Relaxed structures from a DFT study of SiMe3Cl adsorbed on bare α-Al2O3(1-102)

They can include metastable forms and reference structures, such as a clean host or a free molecule. Learned potentials proposed many of the starting structures, and made any amorphous part.

A slab (Al60C3ClH9O90Si), relaxed in r2SCAN+rVV10 with the first 50 atoms held:
164
Lattice="10.7983 0 0 0.6738 11.2722 0 0 0 30" pbc="T T F"
O 1.942 0.214 5
O 6.597 0.615 5
O 8.556 2.468 5
O 2.412 2.869 5
O 4.371 4.723 5
O 9.026 5.123 5
O 10.985 6.977 5
O 4.841 7.378 5
O 6.8 9.231 5
O 0.657 9.632 5
Al 8.32 0.701 5.405
Al 1.066 1.7 5.405
Al 4.136 2.955 5.405
Al 7.68 3.955 5.405
Al 10.749 5.21 5.405
Al 3.495 6.209 5.405
Al 6.565 7.464 5.405
Al 10.109 8.464 5.405
Al 2.38 9.719 5.405
Al 5.924 10.718 5.405
O 10.227 0.906 5.92
O 4.373 1.151 5.92
O 6.042 3.16 5.92
O 10.987 3.405 5.92
O 1.858 5.415 5.92
O 6.802 5.66 5.92
O 8.472 7.669 5.92
O 2.618 7.914 5.92
O 4.287 9.924 5.92
O 9.231 10.169 5.92
Al 2.884 0.315 6.686
Al 6.163 1.457 6.686
Al 9.498 2.569 6.686
Al 1.978 3.712 6.686
Al 5.314 4.824 6.686
Al 8.592 5.966 6.686
Al 1.129 7.078 6.686
Al 4.408 8.221 6.686
Al 7.743 9.333 6.686
Al 11.021 10.475 6.686
O 7.975 1.323 7.135
O 1.775 1.754 7.135
O 3.791 3.577 7.135
O 8.389 4.008 7.135
O 10.404 5.831 7.135
O 4.204 6.263 7.135
O 6.22 8.086 7.135
O 10.818 8.517 7.135
O 2.035 10.34 7.135
O 6.633 10.772 7.135
O 5.483 1.72 8.416
O 10.095 2.15 8.412
O 1.301 3.981 8.412
O 5.911 4.404 8.409
O 7.918 6.237 8.412
O 1.72 6.662 8.412
O 3.731 8.485 8.403
O 8.343 8.918 8.416
O 10.35 10.741 8.416
O 4.151 11.174 8.407
Al 8.592 0.923 8.806
Al 1.103 2.055 8.803
Al 4.41 3.182 8.805
Al 7.719 4.308 8.806
Al 11.017 5.441 8.806
Al 3.529 6.561 8.803
Al 6.843 7.692 8.803
Al 10.15 8.82 8.806
Al 2.66 9.94 8.791
Al 5.959 11.067 8.803
O 7.091 0.093 9.503
O 1.241 0.348 9.512
O 2.909 2.348 9.507
O 7.849 2.597 9.499
O 9.524 4.607 9.498
O 3.661 4.854 9.491
O 5.343 6.854 9.484
O 10.274 7.116 9.501
O 1.163 9.121 9.511
O 6.093 9.362 9.488
Al 3.03 0.652 10.199
Al 6.349 1.763 10.194
Al 9.653 2.902 10.19
Al 2.164 4.033 10.185
Al 5.469 5.155 10.19
Al 8.771 6.288 10.199
Al 1.287 7.404 10.197
Al 4.615 8.506 10.182
Al 7.892 9.655 10.205
Al 11.22 10.785 10.209
O 3.542 9.981 10.538
O 4.828 0.539 10.599
O 9.462 0.967 10.582
O 0.665 2.797 10.58
O 5.272 3.221 10.574
O 7.279 5.053 10.579
O 1.083 5.483 10.583
O 3.09 7.314 10.58
O 7.688 7.743 10.592
O 9.719 9.57 10.6
O 2.782 3.62 11.844
O 2.329 0.883 11.932
O 6.964 1.373 11.856
O 8.983 3.199 11.861
O 4.799 5.444 11.853
O 9.395 5.888 11.861
O 0.612 7.711 11.864
O 5.167 8.146 11.855
O 7.2 9.966 11.861
O 1.098 10.403 11.9
Al 2.92 10.153 12.202
Al 5.407 0.104 12.329
Al 8.766 1.259 12.292
Al 1.251 2.394 12.307
Al 4.599 3.504 12.293
Al 7.875 4.639 12.307
Al 0.407 5.758 12.314
Al 3.741 6.956 12.331
Al 6.924 8.014 12.331
Al 10.279 9.11 12.319
O 10.561 1.547 13.045
O 4.718 1.797 13.059
O 6.389 3.793 13.065
O 0.53 4.052 13.07
O 2.206 6.072 13.07
O 7.139 6.297 13.07
O 8.803 8.315 13.08
O 2.927 8.574 13.112
O 9.567 10.815 13.056
O 4.517 10.603 13.155
Al 3.118 1.033 13.61
Al 6.615 1.991 13.577
Al 9.689 3.252 13.609
Al 2.448 4.283 13.561
Al 5.512 5.487 13.584
Al 9.031 6.515 13.587
Al 1.322 7.762 13.609
Al 7.92 10 13.586
Al 11.403 11.021 13.562
O 6.366 0.222 13.986
O 8.337 2.074 13.987
O 2.213 2.509 13.963
O 4.165 4.317 13.983
O 8.811 4.74 13.993
O 10.762 6.601 13.993
O 4.639 6.95 13.986
Al 4.811 8.764 14.034
O 6.591 8.84 13.985
O 11.235 9.261 13.993
O 1.534 0.057 14.422
H 0.482 2.835 15.623
H 3.915 0.759 15.891
H 9.946 1.656 15.861
Si 1.404 0.557 16.043
Cl 4.267 9.205 16.084
C 0.152 1.955 16.184
C 3.11 1.159 16.529
H 3.17 2.248 16.527
H 11.138 10.219 16.69
H 1.926 9.576 17.119
C 1.327 10.482 17.08
H 10.853 2.251 17.233
H 3.38 0.785 17.52
H 1.183 10.855 18.098
